Calculated properties

## LiTlZnF4 (space group P21/m)
r²SCAN shifted to the HSE06 gap results
direct absorption edge (α = 1 μm⁻¹): 5.29 eV
calculated absorption edge offset above E<sub>g</sub>: 0.05 eV
direct absorption edge (α = 10 μm⁻¹): 5.55 eV
direct contribution to the absorption coefficient at 589 nm: 0.00 per μm
η<sub>max</sub> of an ideal 0.5 μm thick solar cell (direct transitions only): 0.0 %